Simulation summary

Hg$_{2}$SSe [No. 115] | r2SCAN | frequency of the lowest Γ-point optical mode (negative values denote imaginary frequencies) 11.95 cm^-1